CaF2-type cobalt disilicide
functional: SevenNet-l3i5 (machine-learned potential)
formation energy per atom: -0.5 eV per atom
measured: formation enthalpy = -23.6 kcal/mol, or -0.341 eV/atom (CaF2 type, 298 K)